{"compound": "BaMgPd2Ga2", "space_group": "P-3m1", "method": "r2SCAN", "average volume per atom [Å^3/atom]": 22}
{"compound": "La2Al2Sn", "space_group": "Cmcm", "method": "r2SCAN", "average volume per atom [Å^3/atom]": 28}